Simulation summary

Calculations on YScSe2 (space group Cm) with HSE yield a calculated electronic band gap of 0.00 eV.

Calculations on orthorhombic Na$_2$GeBrCl$_3$ (space group Amm2) with HISS yield a calculated electronic band gap of 4.26 eV.

With DD-r²SCANH+SOC, we obtain for tetragonal MgGa$_2$SnN$_4$ (space group I$\bar{4}$2m) a calculated electronic band gap of 2.82 eV.

As measured, unstrained Sc2S3 (Fddd) has a band gap of 2.8 eV. Calculations on orthorhombic Sc$_2$S$_3$ (space group Immm) (cell parameters taken from Sc$_2$Se$_3$) with HSE yield a calculated electronic band gap of 2.43 eV.

With HSE, we obtain for monoclinic Mg$_2$SnGeN$_4$ (space group Pc) a calculated electronic band gap of 3.06 eV.

With r²SCAN-L, we obtain for ZrMoN2 (space group P-6) a calculated electronic band gap of 0.00 eV.

Calculations on orthorhombic RbHS (space group Cmcm) with r²SCAN+D3(BJ) yield a calculated electronic band gap of 3.64 eV.

With HSEsol, we obtain for TiIrCu (space group Cmcm) a calculated electronic band gap of 0.00 eV.

Calculations on monoclinic PbSn$_2$Te$_2$Se (space group C2) with HSE (remark: doubtful: the cells may differ in a second way, such as a distortion that only some of them made, so their differences needn't come from the stated change) yield a calculated electronic band gap of 0.47 eV.

With HSE, we obtain for tetragonal BaN$_2$ (space group I4/mmm) a calculated electronic band gap of 0.00 eV.

Calculations on rhombohedral In$_2$Ga$_3$AsBi$_4$ (space group R3m) (cell parameters taken from In$_2$Al$_3$AsBi$_4$) with HSE yield a calculated electronic band gap of 0.00 eV.

Calculations on tetragonal Cd$_2$PbSSeTe (space group I4mm) with revTPSS yield a calculated electronic band gap of 0.00 eV.

With WC, we obtain for monoclinic YCuTeS (space group Cm) a calculated electronic band gap of 0.53 eV.

Calculations on monoclinic PtS$_2$Cl$_2$ (space group C2/m) (+2.4% axial strain along [010] at fixed cross-section) with DD-PBE0 yield a calculated electronic band gap of 1.00 eV.

With r²SCAN+D3(BJ), we obtain for orthorhombic Cd$_2$HgSSe$_2$ (space group Cmc2$_1$) a calculated electronic band gap of 0.66 eV.

With GGA-PBEsol, we obtain for Co3Ga (space group Fm-3m) (remark: doubtful) a calculated electronic band gap of 0.00 eV.

Calculations on trigonal TaNb$_2$Si$_2$C$_5$ (space group P3m1) with DFT-LDA yield a calculated electronic band gap of 0.00 eV.

Calculations on tetragonal CaAg$_4$Zn$_2$ (space group I4/mmm) with HSE yield a calculated electronic band gap of 0.00 eV.

With DD-PBE0, we obtain for orthorhombic KYLuF$_7$ (space group Amm2) a calculated electronic band gap of 12.03 eV.

Measurements on GeS2 (phase not stated) find a band gap of 3.4 eV. Calculations on orthorhombic GeS$_2$ (space group Fdd2) with r²SCAN yield a calculated electronic band gap of 2.82 eV.

With HSE, we obtain for Cr2Mn3Al (space group P4/mmm) (at 10 GPa) a calculated electronic band gap of 0.00 eV.

Calculations on Ca3AsBrCl2 (space group P4/mmm) (on the lattice of Ca3SbBrCl2) with DD-r²SCANH yield a calculated electronic band gap of 3.69 eV.

With HISS, we obtain for tetragonal Na$_2$MgSnSe$_4$ (space group I$\bar{4}$) (at 0.5 gigapascals) a calculated electronic band gap of 3.09 eV.

Calculations on trigonal Ti$_3$Se$_5$Te (space group P3m1) with r²SCAN+D3(BJ) yield a calculated electronic band gap of 0.00 eV.

With WC, we obtain for NaBaHgBi (space group F-43m) a calculated electronic band gap of 0.66 eV.

Calculations on CaGe (space group Cmcm) (+3% biaxial strain in the (001) plane) with r²SCAN-L yield a calculated electronic band gap of 0.00 eV.

Calculations on orthorhombic CaTlAlS$_4$ (space group Cmcm) with GGA-PBEsol yield a calculated electronic band gap of 0.64 eV.

With DD-RSH-CAM, we obtain for trigonal RbGaSbH (space group P3m1) a calculated electronic band gap of 1.37 eV.

With HSE, we obtain for rhombohedral GaAlAsBi (space group R3m) (cell parameters taken from GaAlAsSb) a calculated electronic band gap of 0.00 eV.

With HSE06+D3, we obtain for tetragonal H$_8$N$_2$IBr (space group P4mm) a calculated electronic band gap of 4.92 eV.

Calculations on trigonal WMoS$_3$Se (space group P3m1) with HSE06+D3(BJ) yield a calculated electronic band gap of 1.08 eV.

With DFT-LDA, we obtain for monoclinic LaSc$_5$O$_9$ (space group Cm) a calculated electronic band gap of 3.01 eV.